According to r2SCAN+rVV10, the (021) surface of LiMoOCl2F3 in C2/m has a surface energy of 0.1 J/m2.
According to DFT-PBEsol, Ta3CN in R3m has a volume of 12 Å³/atom.
At the r2SCANh level, CaY2ReIrH12 in R3m shows a formation energy of -0.6 eV/atom.
At the r2SCAN+rVV10 level, HgZnBe2Te4 in I-4 shows a density of 6.23 g/cm³, an energy above competing phases of 15 meV/atom and a cohesive energy of 2.90 eV/atom.
At the DFT-HSE06 level, Y2Cr3O12 in C222 shows a computed least direct gap of 3.67 eV.
At the DFT-HSE06 level, Mg4CuAg3Sb4 in I-42m (remark: without scattering by electrons; metallic, and in good metals electrons carry most of the heat; the lattice part leaves out scattering by electrons, so may be too high) shows a lattice thermal conductivity along a at 300 K by the Boltzmann equation in HSE06 of 2.55 W/(m K), a lattice thermal conductivity along b at 300 K by the Boltzmann equation in HSE06 of 2.55 W/(m K), a lattice thermal conductivity along c at 300 K by the Boltzmann equation in HSE06 of 2.42 W/(m K), a mean lattice thermal conductivity with one isotope of each element at 300 K by the Boltzmann equation in HSE06 of 2.52 W/(m K) and a lattice thermal conductivity in its best direction at 300 K by the Boltzmann equation in HSE06 of 2.55 W/(m K).
According to DFT-r2SCAN, the (211) surface of Sn3P4 in P-43m (remark: may be polar) has a surface energy of 0.6 J/m2.
At the DFT-r2SCAN level, zinc germanium nitride(111) surface in I-42d (remark: may be polar) shows a surface energy of 2.4 J/m2.
At the DFT-r2SCAN level, AuSiAs(11-20) surface in R3m shows an ionization potential of 5.4 eV.
At the DFT-r2SCAN level, K3Zn7TlSn6Sb10(11-20) surface in R3c shows a surface energy of 0.4 J/m2.
According to DFT-r2SCAN, LiMgTi4N6 in Pmmm has a volume of 9 Å³/atom.
At the a fit to the RPA's screening (on r2SCAN's bands) level, Sb4SeS6 in P2 shows an inverse range of the screening of 1.19 Å⁻¹.
At the DFT-r2SCAN level, Ta2VRe2(010) surface in Cmcm shows a work function of 4.0 eV.
According to Boltzmann equation in PET-MAD, on a structure that the potential relaxed and DFT didn't, CuPd4O5 in Ama2 (temperature: 300) has a mean lattice thermal conductivity at 300 K by the Boltzmann equation in a learned potential of 33.24 W/(m K), a lattice thermal conductivity in its best direction at 300 K by the Boltzmann equation in a learned potential of 35.78 W/(m K), a lattice thermal conductivity in its worst direction at 300 K by the Boltzmann equation in a learned potential of 29.00 W/(m K), a ratio of the best direction's lattice thermal conductivity to the worst's at 300 K by the Boltzmann equation in a learned potential of 1.23, a mean lattice thermal conductivity with one isotope of each element at 300 K by the Boltzmann equation in a learned potential of 35.43 W/(m K) and a mean width of the phonons, as a share of their frequency, at 300 K by the Boltzmann equation in a learned potential of 0.60 %.
According to r2SCAN+rVV10, KHTe(101) surface in Pbca has a surface energy of 0.2 J/m2.
At the DFT-r2SCAN level, PaGe in C2/m (NM calculation) shows a volume of 23 Å³/atom.
According to r2SCAN+rVV10, Ru2TiGe in P4/mmm has a free path beyond which half of the heat is carried at 300 K by the Boltzmann equation in r2SCAN of 16.6 nm, a share of the heat-carrying phonons' scattering that is by four-phonon collisions at 300 K by the Boltzmann equation in r2SCAN of 9.6 % and a rise in the lattice thermal conductivity in r2SCAN with dispersion forces at 300 K with one isotope of each element of 16.8 %.
At the DFT-r2SCAN level, β-germanium(IV) nitride (temperature: 300) shows a lattice thermal conductivity in its best direction at 300 K by the Boltzmann equation in r2SCAN of 104.17 W/(m K), a mean lattice thermal conductivity with one isotope of each element at 300 K by the Boltzmann equation in r2SCAN of 68.95 W/(m K), a share of the heat-carrying phonons' scattering that is by four-phonon collisions at 300 K by the Boltzmann equation in r2SCAN of 5.7 %, a free path beyond which half of the heat is carried at 300 K by the Boltzmann equation in r2SCAN of 83.3 nm, a lattice thermal conductivity along a at 300 K by the Boltzmann equation in r2SCAN of 37.17 W/(m K) and a lattice thermal conductivity along b at 300 K by the Boltzmann equation in r2SCAN of 37.17 W/(m K).
At the DFT-HSE06 level, Ba5Nb2O9 in I4/mmm shows a density of 6.35 g/cm³ and an energy above competing phases of 45 meV/atom.
At the an independent-particle absorption spectrum (r2SCAN, shifted to HSE06's gap) level, LaAcTc2O10 in P-4m2 shows a computed height of the onset of absorption above the band gap of 0.16 eV, a birefringence at 589 nm of 0.190 and a refractive index at 589 nm of 2.22.
According to DFT-r2SCAN, hafnium monoboride in R-3m has a shear modulus of 117 GPa and a Young's modulus of 289 GPa.
According to DFT-r2SCAN, InPb in I4_1md has a volume of 30 Å³/atom.
According to DFT-r2SCAN, In7HfO12 in R-3 has a shear modulus of 57 GPa and a Young's modulus of 152 GPa.
At the DFT-r2SCAN level, Li4Al2Ti5Nb4O25 in P1 shows a computed band gap of 2.9 eV.